Compound, Symmetry, Case, Theory, Result, experiment
LiNbO3-type lithium tantalate, -, "(10-10) biaxial strain, ε = +1.6%", SCAN0, calculated lowest direct bandgap 6.299 eV, unstrained LiTaO3 (R3c): smallest direct gap 4.9 eV (298 K)
Mg4PtAu3Ga2, C2, -, PBEsol, atomic volume 18.3 A^3/atom, -